Ru2TaIn [Fm-3m, #225] by r2SCAN meta-GGA -> rigidity modulus 124 GPa, E 317 GPa, ν 0.28, ρ_calc 13 g/cm³, modulus of hydrostatic compression 242 GPa, universal anisotropy index A^U 0.02
NbNiSn [F-43m] by r2SCAN meta-GGA -> rigidity modulus 70.2 GPa, E 183 GPa, ν 0.30, ρ_calc 8.42 g/cm³, modulus of hydrostatic compression 156 GPa, universal anisotropy index A^U 0.02
Ca2Os2O7 [C2, #5] by r2SCAN meta-GGA -> rigidity modulus 87.7 GPa, E 224 GPa, ν 0.28, ρ_calc 7.03 g/cm³, modulus of hydrostatic compression 165 GPa, universal anisotropy index A^U 0.23
Ba8Bi4O3 [I4/mmm, #139] by r²SCAN+rVV10 -> rigidity modulus 15.4 GPa, E 40.3 GPa, ν 0.31, ρ_calc 6.27 g/cm³, modulus of hydrostatic compression 33.8 GPa, universal anisotropy index A^U 0.94
Co3InSnS2 [R-3m, #166] by r2SCAN meta-GGA -> rigidity modulus 72.0 GPa, E 178 GPa, ν 0.24, ρ_calc 7.32 g/cm³, modulus of hydrostatic compression 113 GPa, universal anisotropy index A^U 0.23
C8H2O3Br2 [P-1] by r²SCAN+rVV10 -> rigidity modulus 5.7 GPa, E 14.9 GPa, ν 0.31, ρ_calc 2.51 g/cm³, modulus of hydrostatic compression 11.7 GPa, universal anisotropy index A^U 15
LaGaO2S [P4mm, #99] by r2SCAN meta-GGA -> rigidity modulus 49.7 GPa, E 128 GPa, ν 0.29, ρ_calc 5.37 g/cm³, modulus of hydrostatic compression 101 GPa, universal anisotropy index A^U 0.68
MoPd2Ag [P4/mmm, #123] by r2SCAN meta-GGA -> rigidity modulus 66.6 GPa, E 177 GPa, ν 0.33, ρ_calc 11.2 g/cm³, modulus of hydrostatic compression 176 GPa, universal anisotropy index A^U 1.1
Ca2YIn9 [P4/mmm, #123] by r2SCAN meta-GGA -> rigidity modulus 26.3 GPa, E 66.7 GPa, ν 0.27, ρ_calc 6.59 g/cm³, modulus of hydrostatic compression 47.4 GPa, universal anisotropy index A^U 0.08
Ba2Pd6BP [R-3m, #166] by r2SCAN meta-GGA -> rigidity modulus 21.8 GPa, E 61.1 GPa, ν 0.40, ρ_calc 8.36 g/cm³, modulus of hydrostatic compression 103 GPa, universal anisotropy index A^U 0.68
Ba4LaRu3O12 [C2/m, #12] by r2SCAN meta-GGA -> rigidity modulus 35.7 GPa, E 96.5 GPa, ν 0.35, ρ_calc 6.45 g/cm³, modulus of hydrostatic compression 108 GPa, universal anisotropy index A^U 0.50
Ga4GeSb2Te [I-42m, #121] by r²SCAN+rVV10 -> rigidity modulus 34.0 GPa, E 84.8 GPa, ν 0.25, ρ_calc 5.49 g/cm³, modulus of hydrostatic compression 55.4 GPa, universal anisotropy index A^U 0.43
HfZrAuN [Cmcm] by r2SCAN meta-GGA -> rigidity modulus 90.0 GPa, E 233 GPa, ν 0.29, ρ_calc 12.7 g/cm³, modulus of hydrostatic compression 186 GPa, universal anisotropy index A^U 0.59
Sc6N5 [C2/m, #12] by r2SCAN meta-GGA -> rigidity modulus 137 GPa, E 325 GPa, ν 0.19, ρ_calc 4.09 g/cm³, modulus of hydrostatic compression 175 GPa, universal anisotropy index A^U 0.03
Y2Pd9Zn [P4/mmm] by r2SCAN meta-GGA -> rigidity modulus 45.6 GPa, E 124 GPa, ν 0.36, ρ_calc 10.2 g/cm³, modulus of hydrostatic compression 145 GPa, universal anisotropy index A^U 1.4
Ag2Au8Sn [C2/m, #12] by r2SCAN meta-GGA -> rigidity modulus 21.0 GPa, E 59.7 GPa, ν 0.42, ρ_calc 16 g/cm³, modulus of hydrostatic compression 129 GPa, universal anisotropy index A^U 0.77